Simulation summary

Compound & Space group & Case & Theory & Remark & Result \\
\hline
amorphous InGaZnO4 of low density (4.75 g/cm³) & - & O atom (bonded to 1 In, 1 Ga and 2 Zn; 3.10 Å from the defect) at an O vacancy holding one H (charge +1; as H on metal; the missing O was bonded to 3 In; nearest metals In at 1.9 Å, In at 2.1 Å, In at 2.1 Å, Zn at 3.2 Å and Zn at 3.4 Å) & LAK on r²SCAN geometries & such values missed their lab check; a learned potential made the glass & ¹⁷O quadrupolar coupling constant C_Q 3.53 MHz \\
t-phase ZrO$_{2}$ (space group P42/nmc) with 3.12 cation% Lu and 3.12 cation% Nb & - & relaxed lattice parameters and positions (zero stress), one Zr$_{30}$LuNbO$_{64}$ SQS, no configurational averaging & r²SCAN+rVV10 & not checked against measurements & calculated band gap (counting any defect levels) 3.70 eV \\
(dimethylamino)trimethylsilane adsorbed on clean Ti(0001) & - & adsorbed as the whole molecule, 0.84 per square nanometre & vdW-DF2 & the same calculation in r2SCAN+rVV10 missed its lab check; at best metastable, as a reacted form is lower in r2SCAN+rVV10 & electronic adsorption energy ΔE$_{ads}$, exothermic negative -0.85 eV \\
hexagonal WC (tungsten monocarbide) & P$\bar{6}$m2 & unsupported (0001) film with a thickness of 0.99 nm, made, conduction along [11$\bar{2}$0] at 300 K, 7 layers of atoms, each face ending in tungsten & RPBE on rescaled r²SCAN geometries & not checked against measurements & width-normalized ballistic conductance 6.27 G₀/nm; ballistic conductance per unit cross-sectional area 0.485 ×10¹⁵ S/m²; area-normalized ballistic conductance relative to bulk 1.76; conductivity normalised by its bulk value at the same constant τ 1.75 \\
amorphous SiOCN with 11% H (modelled as Si40O40N18C10H14) & - & reaction Si-C + H2 → Si-H + H-C of one molecule with one Si-C bond, at one 1.93 Å bond picked as typical, with the attacked Si bonded to 1 O, 1 N and 2 C, and the leaving C to 4 Si at angles of 102°, 107° and 113° to the bond & PBE0-D3(BJ) on r²SCAN+rVV10 geometries & the glass is a bond-switching model & calculated electronic gap of the cell at k = 0 before the gas molecule enters 6.04 eV; calculated cell bandgap at the Γ point with the molecule adjacent, prior to reaction 6.10 eV; calculated gamma-point energy gap of the simulation cell at the TS geometry 5.72 eV; calculated band gap E$_{g}$ of the simulation cell (Γ point, product) 5.96 eV \\
ion-pair process e⁻ + ZnCl(OCH$_{2}$CF$_{3}$)(g) → ZnCl⁻(g) + OCH$_{2}$CF$_{3}$⁺(g, rearranged) + e⁻ & - & - & ωB97M-V//ωB97X-D3(BJ) & not checked against measurements & thermochemical threshold E$_{th}$(0 K) 9.35 eV \\
gaseous Si(nPr)(OMe)3⁺ & - & doublet, cation of: trimethoxy(propyl)silane & ωB97X-D3(BJ) & - & distance from central Si to ligand C 2.153 Å; distance from central Si to ligand O 1.585 Å; smallest carbon–silicon–oxygen angle 98 deg; largest ∠C–Si–O 103 deg; smallest oxygen–silicon–oxygen angle 116 deg; widest angle at silicon between two Si–O bonds 117 deg \\
CH$_{3}$CN on the Ni/Si-terminated NiSi(010) surface (b < a < c setting) & - & - & optB88-vdW//rev-vdW-DF2 & the same calculation in rev-vdW-DF2 missed its lab check on binding energies & harmonic Gibbs free energy of adsorption at 10 Pa and 200 °C -0.47 eV; harmonic Gibbs free energy of adsorption at 10 Pa and 300 °C -0.21 eV; harmonic Gibbs free energy of adsorption at 10 Pa and 400 °C 0.04 eV \\